DFT results

When rhombohedral Ga₂Cd₂O₅ (space group R3m) is calculated with SCAN+rVV10 (remark: doubtful: it includes the strain energy of another functional's geometry), the energy of formation is -1.59 eV per atom.

When tetragonal Mg₂SrPAs (space group I4mm) is calculated with r2SCAN, the calculated smallest direct gap is 1.612 eV.

We ran r2SCAN+SOC on tetragonal NbZrAs (space group I4/mmm) and found that its energy of formation is -0.96 eV per atom.

We ran evGW0@PBEsol on rhombohedral In₂O₃ (space group R3̄) ([112̄0], [11̄00] shear strain component = +1.5%) and found that its calculated band gap is 2.46 eV. Experimentally, unstrained In2O3 (bixbyite, Ia-3) has a band gap of 2.93 eV.